Formula  Space group  System  Method  Remark  Result
ordered Ge0.0625Si0.9375  P3m1  Mg-for-Si substitution (Mg_Si) (site 1 of 15), 1 of 45 replaced  PBEsol  doubtful: the moment doesn't fit the electron count, so bands are partly filled on this k-mesh  calculated HOMO-LUMO gap 0.000 eV
In3Al4P3As4  R3m  Si substituting for P (site 3 of 3), 1 in 12  r²SCAN+D3(BJ)  -  calculated HOMO-LUMO gap 0.000 eV
PbSi3O8  C2  -  HSE06  -  calculated HOMO-LUMO gap 3.686 eV
Ga2InP2As  P3m1  Si-for-P substitution (Si_P) (next to 3 Ga and 1 In), dopant: Si, 25%  PBEsol  -  calculated HOMO-LUMO gap 0.000 eV
ordered WS0.25Se1.75  P3m1  Ga-for-W substitution (Ga_W) (site 1 of 4), 1 of 12 replaced  r²SCAN+rVV10  -  calculated HOMO-LUMO gap 0.000 eV
orthorhombic Ti2La2O7  Cmc2_1  neutral F at an interstitial site (F_i), supercell of 44 atoms  PBE0  -  calculated HOMO-LUMO gap 3.162 eV; net spin magnetic moment per cell 1 μ_B; largest single-site spin moment (m_max) 0.556 μ_B
Ga3AlP2Sb2  Cm  neutral Cu interstitial, 32-atom cell  LDA  -  calculated HOMO-LUMO gap 0.000 eV
Sn6S3SeTe2  P-1  neutral native S interstitial (S_i), supercell of 24 atoms  r2SCAN  -  calculated HOMO-LUMO gap 0.000 eV
Cr2CdSe4  I4_1/amd  As-for-Se substitution (As_Se), 1 of 16 replaced  PBEsol  -  calculated HOMO-LUMO gap 0.000 eV
Ga2SbBi  I-42d  -  PBE  -  calculated HOMO-LUMO gap 0.000 eV
ordered Ga0.5Al0.5As  P3m1  Ge-for-Al substitution (Ge_Al) (site 2 of 3), dopant: Ge, 16.7%  WC  -  calculated HOMO-LUMO gap 0.000 eV
Cr2ZnO4  I4_1/amd  N-for-O substitution (N_O), 1 of 16 replaced  PBE0  -  calculated HOMO-LUMO gap 2.584 eV; net spin magnetic moment per cell 1 μ_B; largest single-site spin moment (m_max) 2.922 μ_B
B6P  R-3m  neutral vacant P site (Va_P), supercell of 28 atoms  HSE06@PBE  -  calculated HOMO-LUMO gap 0.626 eV; net spin magnetic moment per cell 1.001 μ_B; largest single-site spin moment (m_max) 0.239 μ_B
ordered Hf0.5Zr0.5SiO4  I-4m2  Fe-for-Si substitution (Fe_Si) (site 2 of 2), dopant: Fe, 25%  LAK  -  calculated HOMO-LUMO gap 0.000 eV
γ-Si3N4  -  neutral vacant N site (Va_N), supercell of 28 atoms  WC  -  calculated HOMO-LUMO gap 0.000 eV
tiemannite (HgSe)  -  As-for-Se substitution (As_Se), 1 of 16 replaced  LDA  -  calculated HOMO-LUMO gap 0.000 eV